Task: estimate the PBE+U result for Gd2Rh3Si5 (space group Ibam).
Answer: maximum local spin moment 6.900 μB

Q: What does DFT-PBEsol give for Mn3TeO6 (space group R-3) (-1% [11-20] uniaxial strain)?
A: The maximum local spin moment is 4.431 μB, the strain energy Es is 0.504 meV per atom and the σ (uniaxial, tension positive) is -1.192 GPa.